DFT results

When an O atom (in C2H7GaNO; bonded to H and Ga; accepting an H bond from O) of the adsorbed product of the step O-Ga(NMe2)2* + H2O → O-Ga(NMe2)(OH)* + HNMe2 (earlier: Ga(NMe2)3 monomer binds at O-H and loses NMe2 as HNMe2) on a-InGaZnO4 (6.9 OH/nm²) (surface coverage 0.86 nm⁻²) is calculated with HSE06 ΔSCF on r²SCAN+rVV10 geometries (remark: not checked against measurements; one small patch, and a learned potential made the glass; the surface is metastable, as it has a lower form; the product may have lower forms), the O 1s XPS peak shift in binding energy, referenced to O with 2 bonded H neighbours in H2O vapour is -3.05 eV.